{"compound": "TaCoOsBe", "space_group": "F-43m", "method": "r2SCAN", "volume [Å³ per atom]": 12.9}
{"compound": "LiAg3Sn2Te4", "space_group": "P4mm", "method": "HSEsol", "volume [Å³ per atom]": 25.4}
{"compound": "NiCoF6", "space_group": "R-3", "method": "r2SCAN+U", "volume [Å³ per atom]": 10.9}
{"compound": "Mo2SiO4", "space_group": "Fddd", "method": "r2SCAN+U", "volume [Å³ per atom]": 12.3}